At the r2SCAN on HSE06 geometries level, Ir on the Si site (IrSi) in 4H-SiC (4H polytype, charge -1, spin 1, on the hexagonal site of Si, about Cs symmetry, nucleus: Si with 4 C at 1.84 to 1.89 Å, 3.12 Å from the atom with the most spin) (remark: the ground state is unsure; the isotropic part lacks core polarization) shows a ²⁹Si isotropic hyperfine coupling constant of -11.8 MHz and a ²⁹Si dipolar hyperfine coupling T (A∥ = a_iso + 2T) of -0.81 MHz.
According to B3LYP-D4/C-PCM with 12 explicit outer waters, the aqueous [Zr(C2H4NO2)2(OH)3]⁻ ion (pentagonal bipyramidal, singlet, ligand bound by 2 amine N and 2 carboxyl O; ligand, in any protonation state: glycinate) has a ⟨r(Zr–O_carboxyl)⟩ of 2.248 Å, an average Zr–N(amine) bond length of 2.392 Å, a mean Zr–O(hydroxo) distance of 2.070 Å, a number of hydrogen bonds donated to outer-sphere water molecules of 3 and a hydrogen-bond number NHB (donor: outer waters, acceptor: solute) of 8.